Computed values

HSE predicts that KAuS2 (Cmcm) (on the lattice of RbAuS2) has an electron effective mass of 0.54 m_e.
GGA-PBEsol gives corundum-type Ta$_{2}$Mg$_{4}$O$_{9}$ (P$\bar{3}$c1, trigonal) (+2% biaxial strain in the (11-20) plane, other dimensions held) (remark: doubtful) a hole eff. mass (directional harmonic avg.) of 1.254 m_e.
HSE gives MgHg2S3 (Cm) (Imm2 order) a calculated bandgap energy of 1.55 eV.
HSE06+D3 predicts that WCl6 (R-3) (at 6 GPa) has a ΔV/V$_{0}$ of -26.15 %.
mTASK gives Xe (Im$\bar{3}$m, cubic) an electron effective mass of 0.47 m_e.
r²SCAN+D3(BJ) predicts that C$_{5}$H$_{5}$Cl$_{3}$Hf (P2$_{1}$/m, monoclinic) (at 1.5 GPa) has an electron effective mass of 1.74 m_e.
r²SCAN predicts that Mn$_{2}$Co$_{2}$SrO$_{8}$ (R$\bar{3}$, rhombohedral) has a net magnetic moment μ of 0.00 μ_B/atom.
GGA-PBEsol gives Ac2NOCl (P3m1) a lowest ω$_{opt}$(Γ) (< 0 if imaginary) of 83.27 cm⁻¹.
GGA-PBEsol gives Ag$_{4}$Au$_{4}$Pt (I4/mmm, tetragonal) a ΔH$_{f}$ of -0.04 eV/atom.
r²SCAN gives Ti6RuCu (I4/mmm) a ΔH$_{f}$ of -0.22 eV/atom.
MACE-MPA-0 (machine-learned potential) gives RhPbO$_{3}$ (P6$_{3}$/mmc, hexagonal) a V/N of 13.9 Å3/atom.
r²SCAN-L gives GaAlPd$_{5}$Ca (Cmcm, orthorhombic) (remark: doubtful: it includes the strain energy of another functional's geometry) a ΔH$_{f}$ of -0.70 eV/atom.
r²SCAN predicts that Pt$_{2}$NiCo$_{21}$ (Immm, orthorhombic) (at 3 GPa) has a N(E) within ~0.4 eV of E$_{F}$ of 0.867 states/eV per atom, a degree of spin polarisation around E$_{F}$ of -70.15 % and a maximum site-projected spin moment of 1.991 μB.
PET-OMat-S (machine-learned potential) predicts that InSbSeTe$_{2}$ (R3m, rhombohedral) (remark: doubtful: it includes the strain energy of another functional's geometry) has an energy relative to the R$\bar{3}$m ordering with 33% unlike pairs of -1.362 meV atom⁻¹.
HSE predicts that K$_{2}$Mg$_{2}$SbBi (P2$_{1}$/m, monoclinic) has a calculated bandgap energy of 1.38 eV.
GGA-PBEsol gives NiAs-type NiSe a bulk modulus K of 138 GPa.
GGA-PBEsol gives CdCu$_{2}$GeS$_{3}$Te (Cm, monoclinic) a V/N of 21.3 Å3/atom.
GAM predicts that Zn$_{3}$Cd$_{4}$MgS$_{8}$ (P3m1, trigonal) (-1.6% uniaxial strain along [0001]) has a calculated E$_{g}$ (direct) of 1.834 eV.
G0W0+BSE predicts that C$_{6}$H$_{8}$Al$_{2}$O$_{4}$ (P$\bar{1}$, triclinic) (-1% uniaxial strain along [001]) has a binding energy of the lowest Q = 0 exciton of 1.407 eV, a lowest optically allowed excitonic transition energy of 4.410 eV and a RI at 589 nm (incl. excitons) of 1.779.
GGA-PBEsol gives B-type Sc$_{2}$O$_{3}$ an electron effective mass of 1.62 m_e.
DFT-LDA predicts that C$_{7}$H$_{7}$ClO$_{4}$ (P$\bar{1}$, triclinic) (+4.5% biaxial strain in the (010) plane, other dimensions held) has a calculated E$_{g}$ (direct) of 2.815 eV.
GGA-PBEsol predicts that Ba2SiSe2S2 (P21/m) has a V/N of 27.4 Å3/atom.
PET-OMat-S (machine-learned potential) predicts that Ti$_{2}$Sc$_{4}$N (I4/mmm, tetragonal) has a V/N of 20.5 Å3/atom.
r²SCAN predicts that SbNO (I2$_{1}$2$_{1}$2$_{1}$, orthorhombic) has an electron effective mass of 0.45 m_e.
r²SCAN predicts that Ga$_{3}$Ni$_{2}$Y$_{2}$ (C2/m, monoclinic) has a ΔH$_{f}$ of -0.64 eV/atom.
LAK predicts that CSe$_{2}$ (P4$_{2}$/mnm, tetragonal) (+1.5% shear strain between [110] and [001]) has an electron effective mass of 1.24 m_e.
optPBE-vdW gives Pd$_{9}$CoFe$_{2}$ (P4/mmm, tetragonal) a net magnetic moment μ of 0.96 μ_B/atom.
DFT-LDA gives hexagonal BN (-4.5% biaxial strain in the (0001) plane, other dimensions held) a strain energy per atom of 145.3 meV atom⁻¹ and an average in-plane stress (σ$_{xx}$ + σ$_{yy}$)/2 (tensile > 0) of -65.34 GPa.
HSE gives HgMnBr$_{2}$ (C2/m, monoclinic) (on the lattice of MnHgCl2) a maximum site-projected spin moment of 4.503 μB.
PET-OMat-S (machine-learned potential) predicts that CuPt$_{5}$P (P4/mmm, tetragonal) has a V/N of 15.1 Å3/atom.
r²SCAN gives Ti$_{2}$ZrBaO$_{7}$ (C2, monoclinic) a V/N of 15.3 Å3/atom.
GGA-PBEsol predicts that Ga$_{4}$Rh$_{2}$Mn (P4/mmm, tetragonal) has a ΔH$_{f}$ of -0.47 eV/atom.